Relaxed structures from a DFT study of a regular Ge-Si bond near the interface of SiO2 on Ge(001)

They can include metastable forms and reference structures, such as a clean host or a free molecule. Learned potentials proposed many of the starting structures, and made any amorphous part.

A periodic cell (Ge96H4O71Si30, charge +2), relaxed in r2SCAN:
201
Lattice="11.3532 0 0 0 11.3532 0 -0.0758 -0.4005 28.642" pbc="T T T"
O 11.349 5.682 0.368
O 5.64 11.21 0.364
Ge 9.843 10.113 0.583
Ge 6.928 6.856 0.788
Ge 10.276 4.366 0.86
Ge 6.709 1.103 1.021
Ge 3.669 3.692 1.02
Ge 4.51 10.03 1.018
Ge 2.017 1.844 1.072
Ge 1.148 6.788 1.125
Ge 11.169 8.576 2.136
Ge 8.438 5.464 2.157
Ge 0.061 2.721 2.285
Ge 5.649 8.319 2.317
Ge 8.454 11.247 2.252
Ge 5.474 2.723 2.353
Ge 2.725 5.456 2.416
Ge 2.855 11.283 2.358
Ge 9.897 1.315 3.635
Ge 7.033 4.107 3.645
Ge 9.822 7.023 3.56
Ge 1.33 9.83 3.624
Ge 4.188 6.933 3.703
Ge 7.097 9.767 3.691
Ge 4.227 1.263 3.853
Ge 1.323 4.111 3.854
Ge 8.463 2.709 5.091
Ge 5.639 5.531 5.119
Ge 11.223 5.617 5.109
Ge 2.745 8.392 5.082
Ge 8.481 8.358 5.136
Ge 11.303 11.243 5.099
Ge 2.779 2.691 5.237
Ge 5.674 11.173 5.175
Ge 7.077 1.281 6.543
Ge 9.844 4.163 6.517
Ge 1.338 6.985 6.528
Ge 7.04 6.955 6.532
Ge 4.181 9.777 6.524
Ge 9.899 9.802 6.52
Ge 1.34 1.273 6.573
Ge 4.226 4.131 6.566
Ge 11.277 2.74 7.949
Ge 5.643 2.695 7.986
Ge 8.445 5.55 7.987
Ge 2.776 5.558 7.961
Ge 5.607 8.366 7.952
Ge 11.299 8.399 7.993
Ge 2.775 11.203 7.977
Ge 8.482 11.211 7.97
Ge 4.201 1.27 9.378
Ge 9.885 1.308 9.353
Ge 1.366 4.125 9.375
Ge 7.046 4.127 9.4
Ge 4.202 6.962 9.375
Ge 9.868 6.971 9.398
Ge 1.358 9.817 9.407
Ge 7.025 9.791 9.353
Ge 11.287 -0.079 10.811
Ge 2.78 2.687 10.818
Ge 8.475 2.692 10.807
Ge 5.612 5.54 10.817
Ge 11.31 5.545 10.818
Ge 2.802 8.393 10.801
Ge 8.428 8.399 10.822
Ge 5.617 11.196 10.814
Ge 7.058 1.255 12.194
Ge 4.218 4.094 12.215
Ge 9.909 4.085 12.214
Ge 1.391 6.989 12.193
Ge 7.004 6.978 12.241
Ge 4.194 9.795 12.25
Ge 9.825 9.885 12.19
Ge 1.358 1.292 12.269
Ge 11.303 8.496 13.526
Ge 5.658 2.645 13.631
Ge 2.811 5.537 13.611
Ge 8.455 5.507 13.579
Ge 2.756 -0.161 13.698
Ge 8.417 -0.111 13.732
Ge 11.297 2.694 13.736
Ge 5.579 8.382 13.724
Ge 9.93 6.985 14.815
Ge 7.096 4.058 15.011
Ge 4.193 1.269 15.053
Ge 1.344 4.225 15.073
Ge 4.142 6.957 15.125
Ge 1.352 9.76 15.128
Ge 9.85 1.287 15.182
Ge 6.98 9.797 15.153
Ge 0.378 6.187 16.234
Ge 3.052 3.01 16.327
Ge 8.704 8.461 16.29
Ge 5.508 5.307 16.354
Ge 2.244 7.861 16.391
Ge 8.802 3.076 16.479
Ge 11.025 10.927 16.538
Ge 5.541 -0.109 16.563
H 9.88 4.146 16.632
O 9.97 9.548 16.817
O 4.237 4.201 16.891
O 6.641 1.009 17.368
O 2.436 2.329 17.84
O 6.509 5.681 17.773
O 10.839 6.046 17.763
O 8.288 7.67 17.792
H 2.541 8.199 17.847
O 4.599 10.421 17.832
O 5.71 8.078 18.12
O 11.298 0.005 18.231
O 8.368 2.72 18.158
Si 6.951 7.083 18.473
Si 7.029 1.945 18.643
O 1.235 4.49 18.72
Si 5.176 9.369 18.939
O 5.856 2.982 18.985
Si 2.2 3.27 19.141
Si 0.129 5.572 19.177
O 8.954 10.613 19.332
Si 10.557 10.739 19.549
O 3.551 3.949 19.666
O 6.425 9.984 19.727
O 0.813 6.86 19.878
O 11.064 9.24 19.866
O 7.255 1.097 19.986
O 4.056 8.873 19.966
Si 5.06 3.752 20.143
O 10.367 4.89 20.102
O 7.281 7.013 20.07
Si 7.639 10.902 20.221
O 1.594 2.403 20.357
O 5.597 5.228 20.431
O 10.865 0.356 20.799
Si 0.496 8.18 20.765
O 9.55 2.606 21.217
Si 6.876 5.863 21.154
Si 9.559 4.22 21.325
O 8.049 4.764 21.275
O 1.857 8.879 21.296
Si 3.395 8.392 21.356
O 3.366 6.768 21.478
O 5.119 2.995 21.571
O 1.672 4.548 21.838
O 7.881 10.628 21.784
Si 10.448 1.441 21.917
Si 1.615 2.901 21.907
O 11.051 7.676 22.088
Si 2.662 5.693 22.477
O 0.363 2.173 22.594
O 6.464 6.362 22.648
O 4.185 9.081 22.589
O 10.297 4.607 22.718
O 2.891 2.429 22.761
Si 4.255 3.281 22.916
O 9.673 0.666 23.108
Si 8.186 0.055 23.171
O 3.865 4.84 23.165
O 7.176 1.297 23.385
O 1.755 6.584 23.482
O 4.856 0.147 23.552
Si 0.351 7.407 23.553
Si 4.34 10.012 23.904
O 8.314 5.338 24.15
Si 5.797 1.274 24.219
O 5.108 2.73 24.151
Si 9.904 5.155 24.18
Si 7.042 6.305 24.169
O 0.603 8.848 24.23
O 10.664 6.555 24.442
O 7.958 10.36 24.378
O 7.511 7.794 24.549
O 2.893 10.191 24.588
O 5.469 9.389 24.899
Si 7.068 9.233 25.114
Si 1.619 9.504 25.28
O 10.226 4.149 25.411
O 6.113 5.71 25.384
O 6.092 1.003 25.799
O 8.293 2.452 26.05
O 2.198 8.323 26.233
O 0.793 10.576 26.187
Si 9.199 3.694 26.573
H 9.602 7.843 26.619
Si 6.879 2.051 26.746
O 7.475 9.259 26.699
Si 6.53 4.972 26.782
O 6.01 3.434 26.873
O 8.162 4.918 26.949
Si 8.63 8.481 27.53
Si 2.446 8.353 27.816
Si 0.824 10.861 27.778
O 9.94 3.226 27.931
O 1.695 0.846 28.052
O 5.932 5.766 28.08
O 7.234 1.451 28.196
H 3.946 3.652 28.23
O 3.957 8.791 28.18
O 2.078 6.913 28.419
O 1.478 9.514 28.467
O 10.77 -0.307 28.558
O 8.053 7.467 28.638

A periodic cell (Ge96H4O71Si30), relaxed in r2SCAN:
201
Lattice="11.3532 0 0 0 11.3532 0 -0.0758 -0.4005 28.642" pbc="T T T"
O 0.15 5.585 0.299
O 6.398 10.591 0.444
Ge 10.368 4.353 0.892
Ge 6.828 6.828 0.863
Ge 3.675 3.642 1.018
Ge 7.06 1.02 1.137
Ge 1.986 1.841 1.11
Ge 1.212 6.77 1.099
Ge 4.693 9.873 1.082
Ge 11.117 8.518 2.018
Ge 8.517 5.514 2.1
Ge 5.512 2.61 2.275
Ge 8.807 11.104 2.325
Ge 2.984 11.305 2.296
Ge 0.067 2.714 2.379
Ge 2.767 5.444 2.415
Ge 5.67 8.223 2.53
Ge 1.328 9.838 3.51
Ge 7.053 4.107 3.572
Ge 9.827 7.051 3.587
Ge 7.138 9.869 3.749
Ge 9.89 1.361 3.774
Ge 4.135 6.889 3.826
Ge 4.256 1.279 3.888
Ge 1.343 4.146 3.884
Ge 8.456 2.783 5.125
Ge 5.662 5.497 5.121
Ge 11.228 5.642 5.118
Ge 2.683 8.413 5.077
Ge 8.479 8.395 5.143
Ge 0.006 11.264 5.088
Ge 2.788 2.712 5.236
Ge 5.659 11.182 5.218
Ge 7.055 6.958 6.54
Ge 4.147 9.789 6.544
Ge 9.944 9.807 6.526
Ge 1.37 1.278 6.596
Ge 7.081 1.308 6.564
Ge 4.251 4.117 6.595
Ge 9.84 4.208 6.559
Ge 1.326 7.001 6.564
Ge 11.283 2.749 7.934
Ge 2.792 5.564 7.949
Ge 5.597 8.365 7.927
Ge 8.506 11.224 7.942
Ge 5.652 2.696 8.012
Ge 8.449 5.583 8.013
Ge 11.299 8.408 8.017
Ge 2.776 11.215 8.002
Ge 7.03 9.801 9.335
Ge 4.209 1.272 9.409
Ge 9.89 1.319 9.355
Ge 1.372 4.133 9.376
Ge 7.053 4.141 9.424
Ge 4.205 6.972 9.383
Ge 9.868 6.985 9.437
Ge 1.36 9.827 9.437
Ge 11.282 -0.067 10.806
Ge 2.782 2.697 10.811
Ge 8.477 2.692 10.799
Ge 11.315 5.543 10.814
Ge 5.612 5.556 10.815
Ge 2.807 8.396 10.801
Ge 8.418 8.417 10.814
Ge 5.63 11.195 10.802
Ge 7.055 1.262 12.205
Ge 4.216 4.109 12.219
Ge 9.912 4.076 12.219
Ge 1.393 6.989 12.202
Ge 9.823 9.892 12.192
Ge 1.357 1.298 12.267
Ge 7.005 6.991 12.251
Ge 4.212 9.793 12.254
Ge 11.293 8.492 13.503
Ge 5.658 2.667 13.614
Ge 2.81 5.54 13.609
Ge 8.46 5.509 13.556
Ge 2.755 -0.167 13.664
Ge 8.413 -0.116 13.713
Ge 11.301 2.688 13.731
Ge 5.583 8.388 13.735
Ge 9.92 6.985 14.815
Ge 4.178 1.282 15.019
Ge 7.1 4.082 15.013
Ge 1.345 4.221 15.081
Ge 4.143 6.955 15.137
Ge 1.352 9.751 15.101
Ge 9.851 1.261 15.173
Ge 6.996 9.802 15.178
Ge 0.367 6.177 16.222
Ge 3.054 3.007 16.306
Ge 8.699 8.435 16.304
Ge 8.807 3.06 16.438
Ge 5.513 5.319 16.365
Ge 2.223 7.852 16.371
Ge 5.533 -0.073 16.515
Ge 11.021 10.884 16.496
H 9.9 4.115 16.593
O 10.003 9.482 16.842
O 4.268 4.169 16.872
O 6.549 1.082 17.391
O 10.832 6.021 17.768
O 8.291 7.62 17.816
H 2.5 8.203 17.829
O 4.566 10.441 17.768
O 2.469 2.358 17.858
O 6.432 5.69 17.858
O 8.377 2.725 18.134
O 5.744 8.129 18.098
O 11.3 -0.048 18.203
Si 6.935 7.093 18.503
Si 7.02 2.003 18.637
O 1.185 4.457 18.804
Si 5.137 9.403 18.878
O 5.917 3.095 19.041
Si 2.25 3.303 19.149
Si 0.096 5.578 19.193
O 8.891 10.628 19.248
Si 10.496 10.743 19.497
O 3.579 4.087 19.601
O 6.33 10.053 19.732
O 3.981 8.858 19.849
O 0.766 6.885 19.883
O 10.95 9.255 19.941
O 7.246 1.137 19.976
O 7.22 7.058 20.122
Si 5.05 3.822 20.167
O 10.332 4.948 20.16
Si 7.596 10.931 20.165
O 1.772 2.391 20.397
O 5.577 5.257 20.627
O 10.789 0.43 20.7
Si 0.439 8.193 20.78
O 9.496 2.666 21.252
Si 6.865 5.949 21.271
Si 3.351 8.421 21.263
O 1.813 8.91 21.258
Si 9.541 4.278 21.391
O 8.046 4.86 21.388
O 4.98 2.956 21.536
O 3.33 6.803 21.454
O 7.894 10.628 21.715
O 1.684 4.56 21.836
Si 10.416 1.473 21.866
Si 1.641 2.911 21.929
O 11.051 7.669 22.132
O 4.186 9.162 22.429
O 0.348 2.185 22.528
Si 2.667 5.716 22.465
O 10.291 4.615 22.793
O 6.508 6.48 22.78
O 2.841 2.484 22.912
Si 4.235 3.304 22.933
Si 8.204 0.037 23.105
O 9.69 0.65 23.057
O 3.887 4.88 23.149
O 7.208 1.29 23.33
O 4.854 0.21 23.455
O 1.77 6.581 23.497
Si 0.364 7.398 23.592
Si 4.337 10.063 23.758
O 5.172 2.77 24.115
Si 5.825 1.296 24.152
O 8.324 5.38 24.247
Si 9.908 5.163 24.261
Si 7.045 6.335 24.326
O 0.635 8.831 24.268
O 7.979 10.31 24.279
O 10.696 6.551 24.504
O 2.898 10.214 24.452
O 5.455 9.393 24.718
O 7.5 7.795 24.834
Si 7.025 9.305 25.103
Si 1.691 9.527 25.254
O 10.218 4.143 25.483
O 6.109 5.662 25.499
O 6.113 0.966 25.719
O 8.323 2.397 26.085
O 0.908 10.63 26.138
O 2.345 8.396 26.219
Si 9.202 3.649 26.645
Si 6.897 1.958 26.735
O 7.226 9.684 26.66
O 6.02 3.325 26.887
Si 6.51 4.879 26.887
O 8.144 4.846 27.039
H 10.429 8.332 27.458
Si 0.805 10.857 27.738
Si 2.553 8.409 27.814
O 9.942 3.164 27.99
O 1.494 0.918 28.093
O 7.19 1.238 28.14
H 3.854 3.622 28.212
O 5.87 5.519 28.243
O 4.092 8.806 28.171
Si 7.483 9.284 28.187
O 10.661 10.792 28.338
O 2.164 6.979 28.419
O 7.292 7.713 28.401
O 1.618 9.602 28.441
Ge 9.862 9.201 28.631

A periodic cell (Ge96H4O71Si30, charge +1, net moment 1 μB), relaxed in r2SCAN:
201
Lattice="11.3532 0 0 0 11.3532 0 -0.0758 -0.4005 28.642" pbc="T T T"
Ge 9.85 9.794 0.138
O 0.115 5.624 0.305
O 6.325 10.632 0.431
Ge 10.35 4.366 0.871
Ge 6.844 6.843 0.85
Ge 3.672 3.673 0.992
Ge 6.967 1.044 1.082
Ge 2.006 1.853 1.077
Ge 1.177 6.802 1.1
Ge 4.637 9.874 1.084
Ge 8.524 5.525 2.097
Ge 11.127 8.565 2.106
Ge 0.09 2.731 2.333
Ge 5.498 2.658 2.291
Ge 2.971 11.316 2.298
Ge 2.752 5.456 2.409
Ge 8.651 11.195 2.41
Ge 5.636 8.202 2.495
Ge 7.087 4.106 3.57
Ge 9.851 7.03 3.608
Ge 1.376 9.83 3.558
Ge 9.989 1.346 3.76
Ge 4.143 6.864 3.83
Ge 7.114 9.772 3.764
Ge 4.273 1.267 3.879
Ge 1.359 4.128 3.879
Ge 8.473 2.741 5.104
Ge 5.68 5.474 5.126
Ge 11.254 5.616 5.128
Ge 2.718 8.389 5.104
Ge 0.048 11.235 5.12
Ge 2.81 2.697 5.237
Ge 8.501 8.353 5.168
Ge 5.682 11.18 5.216
Ge 9.866 4.173 6.549
Ge 9.951 9.794 6.536
Ge 1.398 1.273 6.612
Ge 7.104 1.291 6.568
Ge 4.265 4.104 6.599
Ge 7.063 6.93 6.555
Ge 1.341 6.984 6.576
Ge 4.18 9.769 6.551
Ge 11.304 2.733 7.947
Ge 5.618 8.347 7.944
Ge 5.666 2.683 8.015
Ge 2.807 5.549 7.961
Ge 8.466 5.547 8.01
Ge 11.312 8.392 8.023
Ge 2.803 11.199 8.007
Ge 8.521 11.21 7.956
Ge 7.048 9.784 9.347
Ge 4.23 1.256 9.416
Ge 9.908 1.305 9.364
Ge 1.39 4.12 9.387
Ge 7.07 4.121 9.43
Ge 4.22 6.956 9.392
Ge 9.884 6.961 9.435
Ge 1.38 9.81 9.438
Ge 11.303 -0.083 10.807
Ge 2.799 2.681 10.819
Ge 8.494 2.677 10.807
Ge -0.022 5.53 10.823
Ge 5.629 5.54 10.821
Ge 2.821 8.382 10.809
Ge 8.437 8.394 10.818
Ge 5.648 11.179 10.811
Ge 7.071 1.248 12.21
Ge 4.232 4.095 12.224
Ge 9.925 4.065 12.225
Ge 1.408 6.977 12.209
Ge 9.842 9.876 12.191
Ge 1.37 1.283 12.272
Ge 7.019 6.976 12.257
Ge 4.225 9.781 12.26
Ge 11.309 8.482 13.51
Ge 5.671 2.652 13.618
Ge 2.826 5.528 13.612
Ge 8.472 5.496 13.562
Ge 2.768 -0.179 13.67
Ge 8.431 -0.13 13.713
Ge 11.314 2.677 13.735
Ge 5.597 8.377 13.739
Ge 9.929 6.978 14.815
Ge 4.186 1.273 15.022
Ge 7.112 4.067 15.016
Ge 1.358 4.21 15.082
Ge 4.157 6.944 15.14
Ge 1.366 9.741 15.11
Ge 9.863 1.252 15.176
Ge 7.01 9.797 15.176
Ge 0.375 6.166 16.218
Ge 3.062 2.999 16.313
Ge 8.711 8.433 16.303
Ge 8.815 3.047 16.448
Ge 5.526 5.307 16.365
Ge 2.235 7.838 16.375
Ge 5.543 -0.08 16.512
Ge 11.035 10.882 16.502
H 9.911 4.099 16.601
O 10.022 9.475 16.833
O 4.272 4.168 16.871
O 6.551 1.084 17.38
O 6.462 5.681 17.841
O 10.823 6.008 17.751
O 8.293 7.636 17.816
H 2.514 8.187 17.832
O 4.575 10.427 17.755
O 2.47 2.35 17.858
O 8.377 2.715 18.139
O 5.731 8.104 18.098
O -0.046 -0.042 18.204
Si 6.942 7.089 18.497
Si 7.012 2 18.635
O 1.183 4.456 18.787
Si 5.14 9.391 18.872
O 5.909 3.095 19.03
Si 2.241 3.298 19.148
Si 0.087 5.568 19.18
O 8.893 10.654 19.238
Si 10.497 10.748 19.497
O 3.57 4.078 19.602
O 6.346 10.032 19.712
O 3.979 8.871 19.849
O 0.75 6.879 19.866
O 10.93 9.249 19.919
O 7.22 1.131 19.975
O 10.321 4.932 20.141
O 7.234 7.051 20.112
Si 5.045 3.823 20.159
Si 7.593 10.93 20.156
O 1.749 2.395 20.396
O 5.571 5.265 20.601
O 10.797 0.419 20.711
Si 0.422 8.189 20.758
O 9.494 2.654 21.248
O 1.793 8.911 21.233
Si 6.864 5.941 21.252
Si 3.332 8.428 21.253
Si 9.533 4.267 21.375
O 8.035 4.843 21.376
O 3.321 6.811 21.441
O 4.989 2.97 21.536
O 7.889 10.626 21.708
O 1.673 4.567 21.835
Si 10.416 1.467 21.87
Si 1.63 2.918 21.928
O 11.037 7.669 22.113
O 4.14 9.179 22.433
O 0.343 2.186 22.537
Si 2.659 5.726 22.455
O 10.285 4.62 22.774
O 6.505 6.476 22.761
O 2.84 2.494 22.902
Si 4.23 3.319 22.926
Si 8.192 0.039 23.096
O 9.68 0.648 23.06
O 3.88 4.894 23.141
O 7.194 1.292 23.318
O 4.831 0.223 23.457
O 1.765 6.6 23.485
Si 0.355 7.409 23.57
Si 4.3 10.082 23.756
Si 5.811 1.308 24.139
O 5.164 2.784 24.114
Si 9.91 5.173 24.239
O 8.325 5.389 24.24
O 0.612 8.848 24.244
Si 7.04 6.335 24.301
O 7.951 10.317 24.276
O 10.692 6.561 24.49
O 2.869 10.247 24.47
O 5.419 9.399 24.71
O 7.471 7.798 24.823
Si 6.989 9.306 25.079
Si 1.651 9.546 25.242
O 10.228 4.156 25.464
O 6.108 5.651 25.475
O 6.107 0.985 25.711
O 8.326 2.416 26.066
O 0.842 10.628 26.139
O 2.299 8.415 26.214
Si 9.211 3.666 26.621
O 7.171 9.678 26.648
Si 6.904 1.974 26.711
O 6.035 3.338 26.915
Si 6.524 4.895 26.866
O 8.156 4.863 27.029
H 10.281 8.386 27.702
Si 0.788 10.886 27.733
Si 2.505 8.428 27.804
O 9.95 3.176 27.969
O 1.539 0.924 28.061
O 7.225 1.226 28.108
H 3.9 3.638 28.193
O 5.89 5.582 28.205
O 4.046 8.817 28.171
Si 7.43 9.345 28.178
O 2.117 6.999 28.417
O 1.567 9.613 28.443
O 10.66 10.907 28.39
O 7.372 7.778 28.483

A periodic cell (Ge96H4O71Si30, charge +1, net moment 1 μB), relaxed in r2SCAN:
201
Lattice="11.3532 0 0 0 11.3532 0 -0.0758 -0.4005 28.642" pbc="T T T"
O 11.346 5.685 0.368
O 5.643 11.211 0.366
Ge 9.836 10.109 0.611
Ge 6.933 6.856 0.795
Ge 10.276 4.368 0.87
Ge 6.705 1.106 1.036
Ge 3.66 3.687 1.035
Ge 4.511 10.034 1.031
Ge 2.012 1.842 1.086
Ge 1.145 6.785 1.139
Ge 11.172 8.573 2.146
Ge 8.436 5.46 2.158
Ge 0.058 2.726 2.289
Ge 5.652 8.323 2.316
Ge 8.448 11.256 2.264
Ge 5.47 2.722 2.36
Ge 2.718 5.456 2.425
Ge 2.858 11.284 2.364
Ge 9.898 1.318 3.647
Ge 9.821 7.019 3.572
Ge 1.332 9.831 3.635
Ge 7.03 4.106 3.654
Ge 4.19 6.934 3.708
Ge 7.097 9.768 3.705
Ge 4.227 1.263 3.868
Ge 1.323 4.108 3.869
Ge 8.462 2.71 5.093
Ge 5.639 5.533 5.119
Ge 11.224 5.615 5.112
Ge 2.746 8.39 5.081
Ge 8.48 8.357 5.136
Ge 11.301 11.243 5.101
Ge 2.778 2.689 5.24
Ge 5.673 11.173 5.178
Ge 9.841 4.164 6.524
Ge 1.339 6.985 6.535
Ge 7.038 6.957 6.54
Ge 4.178 9.777 6.531
Ge 9.899 9.801 6.527
Ge 1.337 1.273 6.582
Ge 7.077 1.281 6.551
Ge 4.226 4.132 6.571
Ge 11.276 2.741 7.946
Ge 5.604 8.366 7.949
Ge 5.641 2.697 7.982
Ge 2.776 5.557 7.958
Ge 8.442 5.551 7.985
Ge 11.299 8.399 7.99
Ge 2.772 11.203 7.974
Ge 8.481 11.211 7.967
Ge 4.2 1.27 9.38
Ge 9.883 1.309 9.355
Ge 1.363 4.127 9.378
Ge 7.045 4.126 9.403
Ge 4.2 6.963 9.378
Ge 9.867 6.969 9.401
Ge 1.357 9.816 9.411
Ge 7.023 9.791 9.355
Ge 11.286 -0.078 10.804
Ge 2.779 2.687 10.809
Ge 8.471 2.69 10.8
Ge 5.611 5.541 10.81
Ge 11.306 5.544 10.814
Ge 2.801 8.393 10.796
Ge 8.427 8.399 10.813
Ge 5.614 11.196 10.804
Ge 7.053 1.255 12.194
Ge 4.215 4.095 12.212
Ge 9.904 4.082 12.214
Ge 1.389 6.989 12.192
Ge 7.004 6.978 12.238
Ge 4.195 9.796 12.249
Ge 9.824 9.885 12.186
Ge 1.357 1.292 12.266
Ge 11.301 8.497 13.513
Ge 5.655 2.647 13.618
Ge 2.808 5.536 13.6
Ge 8.453 5.508 13.569
Ge 2.754 -0.162 13.688
Ge 8.413 -0.114 13.718
Ge 11.296 2.692 13.725
Ge 5.578 8.381 13.714
Ge 9.926 6.989 14.809
Ge 4.19 1.273 15.047
Ge 7.09 4.062 15.006
Ge 1.343 4.223 15.069
Ge 4.14 6.955 15.116
Ge 1.348 9.761 15.121
Ge 9.85 1.28 15.174
Ge 6.979 9.795 15.151
Ge 0.376 6.186 16.218
Ge 3.05 3.012 16.312
Ge 5.499 5.307 16.344
Ge 8.703 8.461 16.279
Ge 2.238 7.857 16.373
Ge 5.538 -0.108 16.548
Ge 8.8 3.072 16.456
Ge 11.021 10.921 16.525
H 9.88 4.14 16.611
O 9.971 9.539 16.829
O 4.23 4.202 16.897
O 6.641 1.002 17.369
O 2.438 2.331 17.834
O 6.487 5.686 17.777
O 10.846 6.049 17.759
O 8.281 7.663 17.782
H 2.532 8.192 17.832
O 4.595 10.434 17.832
O 8.374 2.72 18.144
O 5.707 8.091 18.118
O 11.294 0.001 18.225
Si 6.943 7.087 18.463
Si 7.038 1.944 18.631
O 1.257 4.506 18.72
Si 5.171 9.38 18.934
O 5.868 2.983 18.984
Si 2.205 3.271 19.13
Si 0.139 5.579 19.168
O 8.949 10.602 19.332
Si 10.553 10.739 19.54
O 3.557 3.928 19.683
O 6.414 9.996 19.734
O 0.815 6.865 19.881
O 11.064 9.245 19.878
O 7.268 1.103 19.981
O 4.055 8.881 19.968
Si 5.072 3.745 20.145
O 10.382 4.89 20.098
O 7.268 7.021 20.065
Si 7.636 10.905 20.217
O 1.577 2.41 20.343
O 5.598 5.222 20.442
O 10.853 0.361 20.79
Si 0.497 8.183 20.77
O 9.548 2.615 21.217
Si 6.877 5.871 21.152
Si 9.567 4.23 21.32
O 8.06 4.783 21.271
O 1.859 8.88 21.305
Si 3.398 8.394 21.357
O 3.369 6.769 21.475
O 5.14 2.986 21.574
O 1.671 4.549 21.835
O 7.877 10.635 21.784
Si 10.444 1.446 21.909
Si 1.613 2.903 21.893
O 11.056 7.676 22.095
Si 2.666 5.691 22.472
O 0.364 2.173 22.586
O 6.469 6.37 22.648
O 4.187 9.076 22.594
O 2.894 2.425 22.735
O 10.303 4.611 22.717
Si 4.259 3.273 22.906
O 9.669 0.674 23.103
Si 8.183 0.06 23.169
O 3.868 4.833 23.154
O 7.171 1.3 23.388
O 1.763 6.58 23.482
O 4.857 0.14 23.559
Si 0.358 7.403 23.559
Si 4.345 10.004 23.913
O 8.319 5.341 24.143
Si 5.794 1.272 24.226
O 5.094 2.721 24.153
Si 9.908 5.152 24.181
Si 7.048 6.31 24.171
O 0.612 8.842 24.237
O 10.673 6.548 24.447
O 7.96 10.364 24.376
O 7.523 7.797 24.549
O 2.9 10.18 24.599
O 5.479 9.383 24.903
Si 7.079 9.234 25.12
Si 1.624 9.496 25.295
O 10.225 4.139 25.407
O 6.12 5.715 25.385
O 6.093 1.002 25.804
O 8.297 2.445 26.056
O 2.199 8.314 26.245
O 0.796 10.571 26.195
Si 9.202 3.688 26.579
H 9.626 7.88 26.623
O 7.488 9.267 26.701
Si 6.88 2.05 26.754
Si 6.534 4.974 26.785
O 6.013 3.435 26.862
O 8.166 4.914 26.94
Si 8.642 8.489 27.542
Si 2.446 8.349 27.831
Si 0.819 10.855 27.79
O 9.945 3.229 27.934
O 1.689 0.839 28.062
O 5.935 5.761 28.083
O 7.227 1.456 28.205
H 3.937 3.644 28.243
O 3.954 8.801 28.187
O 2.085 6.908 28.433
O 1.469 9.506 28.474
O 10.759 -0.316 28.557
O 8.059 7.435 28.604
